acac(ads) + H2O(ads) → Hacac(ads) + OH(ads) on Mo(321), Hacac: acetylacetone (enol), acac: acetylacetonate
functional: harmonic transition-state theory on optB88-vdW//rev-vdW-DF2
remark: the same calculation in rev-vdW-DF2 missed its lab check on barriers
log10 of the forward rate constant in s⁻¹ (200 °C, per site at unit coverages): 8.7
log10 of the forward rate constant in s⁻¹ (300 °C, per site at unit coverages): 9.3
log10 of the forward rate constant in s⁻¹ (400 °C, per site at unit coverages): 9.7
log10 of the backward rate constant in s⁻¹ (300 °C, per site at unit coverages): 5.2

reaction Ir(acac)(CO)2* → Ir(acac)(CO)* + CO* on Al/Ir-terminated IrAl(110), acac: acetylacetonate
functional: harmonic transition-state theory on r2SCAN+rVV10//rev-vdW-DF2
remark: the same calculation in rev-vdW-DF2 missed its lab check on barriers
log10 of the forward rate constant in s⁻¹ (200 °C): 7.5
log10 of the forward rate constant in s⁻¹ (300 °C): 8.5
log10 of the forward rate constant in s⁻¹ (400 °C): 9.2
log10 of the backward rate constant in s⁻¹ (300 °C, per site at unit coverages): 2.8
log10 of the reaction probability per collision from the gas (300 °C): 0.0

CH2CHCH2O* → CH2CHCH2* + O* on Ru(0001)
functional: harmonic transition-state theory on optB88-vdW//rev-vdW-DF2
remark: the same calculation in rev-vdW-DF2 missed its lab check on barriers
log10 of the forward rate constant in s⁻¹ (200 °C): 7.8
log10 of the forward rate constant in s⁻¹ (300 °C): 8.8
log10 of the forward rate constant in s⁻¹ (400 °C): 9.5
log10 of the backward rate constant in s⁻¹ (300 °C, per site at unit coverages): -0.2

CHCHCHCH(ads) → CHCHCCH(ads) + H(ads) on hexagonal MoSi2(10-11) (Si termination)
functional: harmonic transition-state theory on optB88-vdW//rev-vdW-DF2
remark: the same calculation in rev-vdW-DF2 missed its lab check on barriers
log10 of the forward rate constant in s⁻¹ (200 °C): 5.3
log10 of the forward rate constant in s⁻¹ (300 °C): 6.7
log10 of the forward rate constant in s⁻¹ (400 °C): 7.8
log10 of the backward rate constant in s⁻¹ (300 °C, per site at unit coverages): 2.9

Al(CH3)BrCl* → Al(CH3)Br* + Cl* on the Al-terminated Al3Ti(110) surface
functional: harmonic transition-state theory on optB88-vdW//rev-vdW-DF2
remark: the same calculation in rev-vdW-DF2 missed its lab check on barriers
log10 of the forward rate constant in s⁻¹ (200 °C): 10.4
log10 of the forward rate constant in s⁻¹ (300 °C): 10.8
log10 of the forward rate constant in s⁻¹ (400 °C): 11.1
log10 of the backward rate constant in s⁻¹ (300 °C, per site at unit coverages): 12.4
log10 of the reaction probability per collision from the gas (300 °C): 0.0

reaction Al(CH3CH(CH2)CH3)Cl* → Al(CH3CH(CH2)CH3)* + Cl* on Al-terminated θ-CuAl2(001)
functional: harmonic transition-state theory on optB88-vdW//rev-vdW-DF2
remark: the same calculation in rev-vdW-DF2 missed its lab check on barriers
log10 of the forward rate constant in s⁻¹ (200 °C): 7.7
log10 of the forward rate constant in s⁻¹ (300 °C): 8.7
log10 of the forward rate constant in s⁻¹ (400 °C): 9.3
log10 of the backward rate constant in s⁻¹ (300 °C, per site at unit coverages): 11.1

the reaction Al(CH3)Cl2* → AlCl2* + CH3* on Al/Sc-terminated Al3Sc(111)
functional: harmonic transition-state theory on RPBE//rev-vdW-DF2
log10 of the forward rate constant in s⁻¹ (200 °C): 3.4
log10 of the forward rate constant in s⁻¹ (300 °C): 4.9
log10 of the forward rate constant in s⁻¹ (400 °C): 5.9
log10 of the backward rate constant in s⁻¹ (300 °C, per site at unit coverages): 7.2
log10 of the reaction probability per collision from the gas (300 °C): -5.4

the reaction Rh(cyclo[CH2CHCHCHCHCH])* → Rh* + cyclo[CH2CHCHCHCHCH]* on Rh(111)
functional: harmonic transition-state theory on RPBE//rev-vdW-DF2
remark: DFT didn't follow the whole path
log10 of the forward rate constant in s⁻¹ (200 °C): 5.1
log10 of the forward rate constant in s⁻¹ (300 °C): 6.4
log10 of the forward rate constant in s⁻¹ (400 °C): 7.4
log10 of the backward rate constant in s⁻¹ (300 °C, per site at unit coverages): 7.3

the reaction CH3CH2CH2CH2* → CH3CH2CH2CH* + H* on Ir(211)
functional: harmonic transition-state theory on optB88-vdW//rev-vdW-DF2
remark: the same calculation in rev-vdW-DF2 missed its lab check on barriers
log10 of the forward rate constant in s⁻¹ (200 °C): 13.0
log10 of the forward rate constant in s⁻¹ (300 °C): 13.1
log10 of the forward rate constant in s⁻¹ (400 °C): 13.1
log10 of the backward rate constant in s⁻¹ (300 °C, per site at unit coverages): 7.5

decomposition of chemisorbed or physisorbed SiClF to surface-bound SiCl and F on Co/Si-terminated CoSi(100)
functional: harmonic transition-state theory on r2SCAN+rVV10//rev-vdW-DF2
remark: the same calculation in rev-vdW-DF2 missed its lab check on barriers; the slab's lower magnetic state isn't used
log10 of the forward rate constant in s⁻¹ (200 °C): 5.4
log10 of the forward rate constant in s⁻¹ (300 °C): 6.7
log10 of the forward rate constant in s⁻¹ (400 °C): 7.6
log10 of the backward rate constant in s⁻¹ (300 °C, per site at unit coverages): 9.2

CH3NCCH2* → CH2CNCH2* + H* on the Si-terminated CoSi2(111) surface
functional: harmonic transition-state theory on rev-vdW-DF2
remark: this method missed its lab check on barriers
log10 of the forward rate constant in s⁻¹ (200 °C): -1.8
log10 of the forward rate constant in s⁻¹ (300 °C): 0.7
log10 of the forward rate constant in s⁻¹ (400 °C): 2.4
log10 of the backward rate constant in s⁻¹ (300 °C, per site at unit coverages): 9.0
log10 of the reaction probability per collision from the gas (300 °C): 0.0

bond scission in adsorbed CH2CH yielding CH2C* + H* on the Si/Ti-terminated (131) plane of the C54 polymorph of TiSi2 (Miller indices for a < b < c)
functional: harmonic transition-state theory on r2SCAN+rVV10//rev-vdW-DF2
remark: the same calculation in rev-vdW-DF2 missed its lab check on barriers
log10 of the forward rate constant in s⁻¹ (200 °C): 5.6
log10 of the forward rate constant in s⁻¹ (300 °C): 7.0
log10 of the forward rate constant in s⁻¹ (400 °C): 7.9
log10 of the backward rate constant in s⁻¹ (300 °C, per site at unit coverages): 8.8

reaction cyclo[CH2CH2CH2CH2CH2CH2]* → cyclo[CH2CH2CH2CH2CH2CH]* + H* on Al-terminated γ-TiAl(110)
functional: harmonic transition-state theory on rev-vdW-DF2
remark: this method missed its lab check on barriers
log10 of the forward rate constant in s⁻¹ (200 °C): -1.8
log10 of the forward rate constant in s⁻¹ (300 °C): 0.6
log10 of the forward rate constant in s⁻¹ (400 °C): 2.3
log10 of the reaction probability per collision from the gas (300 °C): -11.3

CH3N(CH)CHCHN(CH2)CH2* dissociation to CH3N(C)CHCHN(CH2)CH2* + H* on Ni-terminated δ-Ni2Si(100) (cell axes ordered b < a < c)
functional: harmonic transition-state theory on rev-vdW-DF2
remark: this method missed its lab check on barriers
log10 of the forward rate constant in s⁻¹ (200 °C): 5.0
log10 of the forward rate constant in s⁻¹ (300 °C): 6.5
log10 of the forward rate constant in s⁻¹ (400 °C): 7.5
log10 of the backward rate constant in s⁻¹ (300 °C, per site at unit coverages): 8.4

dissociation step *Ti(HCl)(NH2)Cl3 → *Ti(NH2)Cl3 + *HCl on the (100) facet of TiN terminated by both N and Ti
functional: harmonic transition-state theory on rev-vdW-DF2
remark: this method missed its lab check on barriers; freeing the products takes more than this barrier; only an estimate, as no saddle converged; a reactant or product has no intact minimum
log10 of the forward rate constant in s⁻¹ (200 °C): 11.3
log10 of the forward rate constant in s⁻¹ (300 °C): 11.4
log10 of the forward rate constant in s⁻¹ (400 °C): 11.5

decomposition of chemisorbed or physisorbed AlH2Cl to surface-bound AlH2 and Cl on Al/Co-terminated CoAl(110)
functional: harmonic transition-state theory on RPBE//rev-vdW-DF2
log10 of the forward rate constant in s⁻¹ (200 °C): 0.6
log10 of the forward rate constant in s⁻¹ (300 °C): 2.6
log10 of the forward rate constant in s⁻¹ (400 °C): 4.0
log10 of the backward rate constant in s⁻¹ (300 °C, per site at unit coverages): 10.1
log10 of the reaction probability per collision from the gas (300 °C): 0.0

Ta(HCl)NCl2* → TaNCl2* + HCl* on the N-terminated ε-TaN(10-11) surface
functional: harmonic transition-state theory on optB88-vdW//rev-vdW-DF2
remark: the same calculation in rev-vdW-DF2 missed its lab check on barriers; freeing the products takes more than this barrier; no saddle was found on the path; a reactant or product has no intact minimum
log10 of the forward rate constant in s⁻¹ (200 °C): 12.9
log10 of the forward rate constant in s⁻¹ (300 °C): 13.0
log10 of the forward rate constant in s⁻¹ (400 °C): 13.1

surface reaction SiI3N(C(CH3)(NCH3))(CH3)(ads) → SiI2N(C(CH3)(NCH3))(CH3)(ads) + I(ads) on RhSi(011) (MnP structure, Si termination, b < a < c)
functional: harmonic transition-state theory on optB88-vdW//rev-vdW-DF2
remark: the same calculation in rev-vdW-DF2 missed its lab check on barriers; a lower, chelated state may have been missed
log10 of the forward rate constant in s⁻¹ (200 °C): 12.4
log10 of the forward rate constant in s⁻¹ (300 °C): 12.4
log10 of the forward rate constant in s⁻¹ (400 °C): 12.4

reaction MoH2Cp2* → MoH2(cyclo[CCHCHCHCH])(Cp)* + H* on Mo/N-terminated β-Mo2N(001)
functional: harmonic transition-state theory on rev-vdW-DF2
remark: this method missed its lab check on barriers; it probably has a faster way to split
log10 of the forward rate constant in s⁻¹ (200 °C): 8.7
log10 of the forward rate constant in s⁻¹ (300 °C): 9.4
log10 of the forward rate constant in s⁻¹ (400 °C): 9.9
log10 of the backward rate constant in s⁻¹ (300 °C, per site at unit coverages): 5.6
log10 of the reaction probability per collision from the gas (300 °C): 0.0

Al(CH3CH(CH2)CH3)3F* + RhF5* → Al(CH3CH(CH2)CH3)2F* + Rh(CH3CH(CH2)CH3)F5* on the Al/Rh-terminated RhAl(110) surface
functional: harmonic transition-state theory on optB88-vdW//rev-vdW-DF2
remark: the same calculation in rev-vdW-DF2 missed its lab check on barriers; a lower path, on which other bonds change too, may exist; only an estimate, as no saddle converged; a reactant or product has no intact minimum
log10 of the forward rate constant in s⁻¹ (200 °C, per site at unit coverages): -11.9
log10 of the forward rate constant in s⁻¹ (300 °C, per site at unit coverages): -7.8
log10 of the forward rate constant in s⁻¹ (400 °C, per site at unit coverages): -5.0

Al(N(CH3)2)F* decomposition to AlF* and N(CH3)2* on the Al termination of Al3Ta(110)
functional: harmonic transition-state theory on RPBE//rev-vdW-DF2
log10 of the forward rate constant in s⁻¹ (200 °C): 1.9
log10 of the forward rate constant in s⁻¹ (300 °C): 3.8
log10 of the forward rate constant in s⁻¹ (400 °C): 5.2
log10 of the backward rate constant in s⁻¹ (300 °C, per site at unit coverages): 7.4

the reaction C2H6* → C2H5* + H* on Al/Ni-terminated NiAl(110)
functional: harmonic transition-state theory on RPBE//rev-vdW-DF2
remark: the reactant is unbound in this method, so this means little
log10 of the forward rate constant in s⁻¹ (200 °C): -4.7
log10 of the forward rate constant in s⁻¹ (300 °C): -1.9
log10 of the forward rate constant in s⁻¹ (400 °C): 0.0

the reaction CH3N(CH)CHCN(CH3)CH3* + O* → CH3N(CH)CHCN(CH2)CH3* + OH* on Co(0001)
functional: harmonic transition-state theory on r2SCAN+rVV10//rev-vdW-DF2
remark: the same calculation in rev-vdW-DF2 missed its lab check on barriers; its magnetic state may differ from rev-vdW-DF2's
log10 of the forward rate constant in s⁻¹ (200 °C, per site at unit coverages): 1.6
log10 of the forward rate constant in s⁻¹ (300 °C, per site at unit coverages): 3.6
log10 of the forward rate constant in s⁻¹ (400 °C, per site at unit coverages): 5.0
log10 of the backward rate constant in s⁻¹ (300 °C, per site at unit coverages): 2.9

loss of a C atom from CNH* to the Cu(111) surface, leaving NH* + C*
functional: harmonic transition-state theory on RPBE//rev-vdW-DF2
log10 of the forward rate constant in s⁻¹ (200 °C): -20.2
log10 of the forward rate constant in s⁻¹ (300 °C): -14.8
log10 of the forward rate constant in s⁻¹ (400 °C): -10.9
log10 of the backward rate constant in s⁻¹ (300 °C, per site at unit coverages): 6.5

the reaction CHNH2* → CHNH* + H* on W(110)
functional: harmonic transition-state theory on optB88-vdW//rev-vdW-DF2
remark: the same calculation in rev-vdW-DF2 missed its lab check on barriers
log10 of the forward rate constant in s⁻¹ (200 °C): 6.6
log10 of the forward rate constant in s⁻¹ (300 °C): 7.7
log10 of the forward rate constant in s⁻¹ (400 °C): 8.6
log10 of the backward rate constant in s⁻¹ (300 °C, per site at unit coverages): -3.2

SiH2CH3_ads → CH3_ads + SiH2_ads on ScSi(010) (Sc/Si-term., c < a < b)
functional: harmonic transition-state theory on optB88-vdW//rev-vdW-DF2
remark: the same calculation in rev-vdW-DF2 missed its lab check on barriers; the program warned about an electronic state
log10 of the forward rate constant in s⁻¹ (200 °C): 4.5
log10 of the forward rate constant in s⁻¹ (300 °C): 5.7
log10 of the forward rate constant in s⁻¹ (400 °C): 6.6
log10 of the backward rate constant in s⁻¹ (300 °C, per site at unit coverages): 5.7

the reaction CH2NCH* → CH2N* + CH* on Si-terminated TaSi2(10-12)
functional: harmonic transition-state theory on optB88-vdW//rev-vdW-DF2
remark: the same calculation in rev-vdW-DF2 missed its lab check on barriers; the surface itself rearranges; the barrier may be far too high, as the path may not begin at the reactant's lowest pose
log10 of the forward rate constant in s⁻¹ (200 °C): 3.1
log10 of the forward rate constant in s⁻¹ (300 °C): 4.9
log10 of the forward rate constant in s⁻¹ (400 °C): 6.2
log10 of the backward rate constant in s⁻¹ (300 °C, per site at unit coverages): -2.2